- amorphous InGaZnO4 of low density (5.53 g/cm³), O atom (bonded to 1 In and 2 Zn; 3.50 Å from the defect) at an O vacancy holding one H (charge -1; as H on metal; the missing O was bonded to 2 In and 1 Ga; nearest metals In at 1.4 Å, In at 2.1 Å, Ga at 2.7 Å, Ga at 3.2 Å and Zn at 3.2 Å): HSE06 on r2SCAN geometries (remark: such values missed their lab check; a learned potential made the glass; it may ionize in a larger cell; metals trap two of the electrons, and in HSE06 such forms are almost never as stable as charge +1) ¹⁷O quadrupolar coupling constant C_Q 4.60 MHz